InPd<sub>2</sub>Pt<sub>6</sub> in Imm2 was studied in r2SCAN+SOC, where its DOS within ~0.2 eV of E<sub>F</sub> equals 0.968 states/eV per atom.
Experimentally, unstrained CoFe (ordered CsCl type, Pm-3m) has an ordered moment of 3.05 μB (for Fe, approximate). Within HSE12s, B2 CoFe (-0.8% uniaxial deformation along [001]) is found to have a DOS within ~0.2 eV of E<sub>F</sub> of 0.117 states/eV per atom, a spin polarisation in the vicinity of the Fermi level of 97.90 % and a largest atomic spin magnetic moment of 3.449 μB.